| crystal | space group | case | theory | electron affinity χ [eV] |
|---|---|---|---|---|
| LaLuO3 | - | (11-20) film, about 8 Å thick (on the ordered crystal's own axes), with Sc for the outermost La | GGA-PBE | 2.25 |
| ordered Ge$_{0.5}$Si$_{0.5}$O$_{2}$(010) surface | Cmmm | 6.1 Å film | DFT-LDA | 5.84 |
| AlGa$_{2}$As$_{3}$(100) surface | I-4m2 | 8.1 Å film | HSEsol | 3.84 |
| GeSnSSe | R3m | (11-20) surface, 6.0 Å film | DFT-LDA | 4.29 |
| In$_{2}$Te$_{5}$ | Cmc2$_{1}$ | two-dimensional structure, 1 layer | DFT-LDA | 4.02 |
| ordered Mg$_{0.5}$Zn$_{0.5}$Se(11-20) surface | R3m | 4.1 Å film | PBE+D3(BJ) | 3.13 |
| NaGeI$_{3}$ | P2$_{1}$/m | two-dimensional structure, 1 layer | PBE0@PBE | 2.54 |
| InTlSe$_{2}$(101) surface | I4/mcm | 5.1 Å film | HSE | 3.22 |